First-principles data

With r2SCAN meta-GGA, we obtain for diffusion of the pair of substitutional Ti and a vacancy on Al sites along the Σ11 (113)[1-10] symmetric tilt grain boundary in L12 Al3Sc (remark: not checked against measurements; not relaxed in its magnetic state) a ΔE_seg (reference: same defect in bulk Al₃Sc, negative = segregation favored) of -0.23 eV. With r2SCAN meta-GGA, we obtain for diffusion of the interstitial C along the coincidence interface of Al3Sc(111) with Ta-terminated WC-type TaN(0001) (matched at 1:4 surface cells, rotated by 0°, TaN strained by -1.6% and -1.6%) (remark: this method missed its lab check; an idealized interface) a ΔE_seg (reference: same defect in bulk Al₃Sc, negative = segregation favored) of -0.63 eV. Calculations on diffusion of the pair of substitutional S and a vacancy on Al sites along the coincidence interface of Al3Sc(111) with Si-terminated 3C-SiC(111) (domain-matched at 4:13 surface unit cells, 13.9° twist, SiC carrying strains of 4.1% and 4.1%) with r2SCAN meta-GGA (remark: this method missed its lab check; an idealized interface) yield a ΔE_seg (reference: same defect in bulk Al₃Sc, negative = segregation favored) of -2.28 eV. With r2SCAN+rVV10, we obtain for diffusion of the interstitial H along the coincidence interface of Al3Sc(111) with two sheets of graphene (coincidence lattice of 3:16 surface meshes, azimuthal rotation 30°, graphene strained by 1.8% and 1.8%) (remark: the same calculation in r2SCAN missed its lab check; an idealized interface) a ΔE_seg (reference: same defect in bulk Al₃Sc, negative = segregation favored) of -1.23 eV.